At the DFT-r2SCAN level, rhombohedral TaWMoN₃ (space group R3) ((0001)-plane biaxial strain: -1.5%) (remark: without LO-TO splitting) shows a highest zone-center phonon frequency of 580 cm-1. At the HSEsol level, cubic NiIn₂S₄ (space group Fd3̄m) shows a computed band gap of 0.00 eV. At the HSE06@PBE level, a sheet of SnZrF₆ (biaxially strained in plane by -0.5%) shows an ionization energy of 7.78 eV. At the SevenNet-0+D3(BJ) (machine-learned potential) level, rhombohedral KNa₄AuSb₂ (space group R3̄m) shows a bulk modulus of 23 GPa.